Computed values

At the DFT (PBEsol) level, GaSb/AlGa$_2$InSb$_4$ (cation first, ε = +0.9% in AlGa$_2$InSb$_4$) shows a size of the barrier's strain of 2.77 %.
According to DFT (PBEsol), cation-first AlInP$_2$/Ga$_3$InAs$_4$ at +0.25% strain with Si–Si pairs has a size of the barrier's strain of 1.89 %.
At the DFT (PBEsol) level, In2PSb on InAs at +0.1% strain, cation first shows a size of the barrier's strain of 1.70 %.
At the DFT (PBEsol) level, AlGaPAs on Ga4PAs3 at +0% strain, cation first shows a size of the barrier's strain of 0.787 %.
At the DFT (PBEsol) level, InAs/In$_2$PAs (cation first, ε = +1% in In$_2$PAs) shows a size of the barrier's strain of 0.734 %.
According to DFT (PBEsol), the interface between SiGe and underlying Si$_2$Ge$_5$Sn held at −0.6% strain has a size of the barrier's strain of 2.41 %.
At the DFT (PBEsol) level, GaIn$_3$PAs$_3$/Ga$_2$AsSb (cation first, ε = −1% in Ga$_2$AsSb) shows a size of the barrier's strain of 1.69 %.
At the DFT (PBEsol) level, the anion-first AlInAs$_2$/Al$_3$InAs$_2$Sb$_2$ interface with Al$_3$InAs$_2$Sb$_2$ under −2% strain shows a size of the barrier's strain of 0.202 %.
According to DFT (PBEsol), GaInAs2 on Ga2AsSb at +0% strain, anion first has a size of the barrier's strain of 0.213 %.
According to DFT (PBEsol), SiGe/Si (Al–P pairs, ε_Si = +1.5%) has a size of the barrier's strain of 0.702 %.
According to DFT (PBEsol), a +1%-strained Ge-on-Ge structure with Al–P pairs has a size of the barrier's strain of 1.00 %.
According to DFT (PBEsol), Al3InAs4 on Ge7Sn at +0.2% strain, anion first has a size of the barrier's strain of 0.289 %.